Simulation summary

r2SCAN gives an interstitial potassium atom in GaAl₃P₄ in P4̄3m (ordered alloy) a net atomic charge of K from Bader analysis, defect charge state +1 of 0.57 e.